Simulation summary

We ran LC-ωPBE-D3(BJ)/SMD//B3LYP-D4 on the NH₃-promoted aqueous hydrolysis of the Si-Si bond of SiH₂(OH)-SiH₃ (Si cluster model) (3 additional explicit water molecules, 1 M etchant, associative mechanism) (remark: this method missed its lab check; the change with temperature is unreliable) and found that its log10 of the Eyring rate per bond in s⁻¹ (80 °C, 1 mol/L of etchant) is 1.4.